First-principles data

zinc-blende mercury(II) oxide
functional: DFT (PBEsol)
ΔH_f: -0.23 eV per atom
measured: HgO (Pnma): formation enthalpy -90.79 kJ/mol (298 K)